surface-fluorinated bixbyite Y2O3(111), 3.1 bridging F nm⁻², recoil ejection of O from the surface, T = 0 K, cell area A = 1.94 nm², E_recoil = 10.79 eV, outward and ⊥ surface, O bound to 3 substrate Y atoms, height −0.55 Å relative to the topmost atom, single trajectory
functional: r2SCAN molecular dynamics
perpendicular kinetic energy E⊥ of O at 4.78 fs: 9.98 eV
perpendicular kinetic energy E⊥ of O at 9.93 fs: 7.83 eV
perpendicular kinetic energy E⊥ of O at 14.83 fs: 5.73 eV
perpendicular kinetic energy E⊥ of O at 21.88 fs: 3.87 eV
perpendicular kinetic energy E⊥ of O at 30.25 fs: 2.85 eV
perpendicular kinetic energy E⊥ of O at 38.07 fs: 2.34 eV

amorphous SiO2 (OSiMe3: 2.1 nm⁻², OH: 2.1 nm⁻²), O atom (in C5H8O2; bonded to H and C; donating an H bond to O) of reacted acetylacetone (enol) (turned into C6H11O2 (with CH3 from the slab, on Si)), 0.69 nm⁻² coverage
functional: PBEsol ΔSCF on r2SCAN+rVV10 geometries
remark: its lab check passed, but had no case like this; one small patch, and a learned potential made the glass; the surface is metastable, as it has a lower form; other products may be lower
O 1s core ionization energy (relative to the vacuum level of the surface with no adsorbate, calibrated using one experimental peak): 537.71 eV
ΔEB(O 1s) relative to the substrate line: 0.16 eV

an N vacancy with added F near the interface of Si3N4 on Si(001), 3.7 Å into the amorphous Si3N4 from interface 1
functional: HSE06
remark: one site in one model
total spin moment in charge state +1: 1 μB
d_min of the F atom (bond to Si, q = +1): 1.638 Å
q_IAO(F), charge state +1: -0.49 e
peak single-atom spin from Hirshfeld population analysis, on Si, in the +1 charge state: 0.27 μB

HfZrO4 (space group Pc, no. 7), Rh replacing Hf, total magnetization (μB): 2 for q = +1, 1 for q = 0
functional: HSE06
remark: such values missed their lab check
energy released on relaxing charge state +1 from the equilibrium geometry of charge state 0 to its own: 0.92 eV
mean number of phonons emitted (Huang–Rhys factor) on relaxing in charge state +1 from the charge 0 geometry: 26
effective phonon energy ħΩ in charge state +1, along the +1/0 configuration coordinate: 28 meV
energy released on relaxing charge state 0 from the equilibrium geometry of charge state +1 to its own: 0.99 eV
mean number of phonons emitted (Huang–Rhys factor) on relaxing in charge state 0 from the charge +1 geometry: 29
effective phonon energy ħΩ in charge state 0, along the +1/0 configuration coordinate: 28 meV

Si(100)-(2×1):H (one H per dimer atom), reaction Si-H* + Pt(acac)2 → Si-Pt(acac)* + Hacac (ligand exchange on a hydrogen-ended surface), 1.18 nm² supercell
functional: HSE06-D3(BJ)//r2SCAN+rVV10
remark: not checked against measurements; a higher saddle may lie on the way; crowded by its periodic images
barrier height ΔE‡ referenced to the adsorbed reactant state: 1.23 eV
saddle-point energy relative to the reactant asymptote: 0.26 eV
reverse energy barrier starting from an intermediate: 1.49 eV
effective activation barrier E_eff (maximum height of any state above any preceding state, desorption included): 1.23 eV

bare NiAl(110), C atom (bonded to 2 H, N and C) of intact adsorbed EtNH2, coverage 1.08 per nm²
functional: PBEsol ΔSCF on r2SCAN+rVV10 geometries
remark: its lab check passed, but had no case like this; the hole is probably overscreened in this small cell
EB(C 1s) (EF = 0, calibrated to one experimental line): 286.26 eV

TaN (space group P-6m2, no. 187), unsupported nanowire of diameter 1.34 nm with its axis along [0001], made, 38-atom Ta19N19 repeat unit, axial transport at 300 K
functional: r2SCAN
remark: not checked against measurements; a lower magnetic state may have been missed; magnetic here, unlike the bulk, perhaps spuriously
conductance in the ballistic limit (Fermi energy shifted by -0.2 eV): 4.80 G₀
conductance in the ballistic limit (Fermi energy shifted by -0.1 eV): 4.67 G₀
conductance in the ballistic limit (Fermi energy shifted by +0.1 eV): 5.91 G₀
conductance in the ballistic limit (Fermi energy shifted by +0.2 eV): 6.29 G₀

InGaZnO4 with an amorphous structure, reaction In-O + NH3 → In-NH2 + H-O of one molecule with one In-O bond, at one 2.27 Å bond picked for a low product, with the attacked In bonded to 5 O, and the leaving O to 1 Ga, 2 Zn and 1 In at angles of 90°, 95° and 118° to the bond
functional: transition-state theory on r2SCAN+rVV10
remark: not checked against measurements; a learned potential made the glass; other bonds change too; the search is unsure in glasses with a metal; the attacked bond doesn't fully break; includes a lasting rearrangement of the glass; no tunnelling or back reaction
decadic logarithm of the rate in s⁻¹, normalised per bond, with the dissolved molecules in equilibrium with 1 bar of gas at 400 °C: -8.1
decadic logarithm of the rate in s⁻¹, normalised per bond, with the dissolved molecules in equilibrium with 1 bar of gas at 900 °C: -2.6

glassy Ga2O3, O atom (bonded to 3 Ga; 2.47 Å from the defect) at interstitial H (charge +1; as a hydroxyl; nearest metals Ga at 2.5 Å, Ga at 2.5 Å, Ga at 2.7 Å, Ga at 2.9 Å and Ga at 3.1 Å)
functional: HSE06 on r2SCAN geometries
remark: such values missed their lab check; a learned potential made the glass
electric quadrupole coupling constant C_Q of the O-17 nucleus: 5.88 MHz

hydroxylated anatase TiO2(001), with 4.7 terminal OH per nm², surface O atom (bonded to H and Ti, and to C of the adsorbate; donating an H bond to O; 0.3 Å above the adsorbate-free surface's top heavy atom) beside intact adsorbed butanal, coverage 0.78 per nm²
functional: PBEsol ΔSCF on r2SCAN+rVV10 geometries
remark: the real surface's full reconstruction is left out; at best metastable, as a reacted form is lower; a bond of the surface opens
O 1s core ionization energy (relative to the vacuum level of the surface with no adsorbate, calibrated using one experimental peak): 538.94 eV
ΔEB(O 1s) relative to the substrate line: 3.25 eV

hydrogen interstitial close to the amorphous ZrO2/amorphous Al2O3 interface, distance to interface 2 = 1.4 Å, in a-Al2O3, CN(O) = 1 at q = +1, CN(Zr) = 1 at q = -1, EF - E_VBM(a-ZrO2) = 0, μ referenced to H2 molecules
functional: r2SCAN
remark: one site in one model; the H stays a proton, with its electrons on the stack's own atoms; not checked against measurements
E^f (q = 0): 1.46 eV

interstitial H in non-crystalline In-Si oxide of metal ratio In:Si = 5:1, in charge state -1, bonded as H–O(In)2 with O–In distances 2.08, 2.10 Å, next O 2.04 Å from H
functional: r2SCAN
remark: a learned potential made the glass; this method's wavenumbers just missed their lab check
harmonic wavenumber of the O–H stretching mode: 3564 cm^-1
O–H bond length: 0.974 Å
net Bader charge of H: 0.63 e

gaseous SbH2(NEt2), name: (diethylamido)dihydridoantimony
functional: binary-encounter-Bethe (BEB) theory on G0W0 levels//ωB97X-D3(BJ)
remark: not checked against measurements
electron energy at the peak of the ionisation cross section: 68 eV

Sn solute at the Σ5(001) twist GB in bcc Mo, Mo-site substitution, solute areal density 1.01 nm⁻²
functional: PBEsol + Landauer transport
remark: the same calculation in r2SCAN missed its lab check on pure metals' clean boundaries; may not be converged
ΔγGB (specific resistance change from the clean GB): 0.010 fΩ m²
resistance–area product (RA): 1.08 fΩ m²
average electron reflection coefficient: 57.9 %
area-normalised Landauer conductance, G/A: 0.5363 ×10¹⁵ S/m²

elementary step CH3N(C)CH2CH(CH3)O* + O* → CH3N(C)CH2C(CH3)O* + OH* on Ni(111)
functional: harmonic transition-state theory on RPBE//rev-vdW-DF2
log10 of the forward reaction rate per site in s⁻¹ at unit coverages and 200 °C: -3.6
log10 of the forward reaction rate per site in s⁻¹ at unit coverages and 300 °C: -0.6
log10 of the forward reaction rate per site in s⁻¹ at unit coverages and 400 °C: 1.5
300 °C reverse rate constant per site at unit coverages, log10(k/s⁻¹): 4.5

β-ZrF4 (-111) facet, ligand transfer F* + BBr3 → Br* + BFBr2, which hands Br to a top Zr atom (originally bonded to 6 F), 1.80 nm² surface cell
functional: rev-vdW-DF2//r2SCAN+rVV10
remark: r2SCAN+rVV10 missed its lab check on barriers
intrinsic barrier from the adsorbed state: 0.47 eV
saddle-point energy relative to the separated reactants: 0.07 eV
reverse activation barrier relative to the adsorbed products: 0.78 eV
max_(i<j) (Ej − Ei) along the reaction path, including desorption: 0.47 eV